Simulation summary

| Formula | Symmetry | Theory | Result |
|---|---|---|---|
| MgAl2GeSe2 | No. 119 | HSE06 hybrid DFT | calculated smallest direct gap 1.56 eV; calculated Eg^SOC 1.45 eV |
| Pb2HfO6 | No. 58 | HSE06 hybrid DFT | calculated smallest direct gap 1.72 eV; mass per unit volume 9.47 g cm⁻³; signed distance to the hull of all other phases (positive above) 22 meV/atom |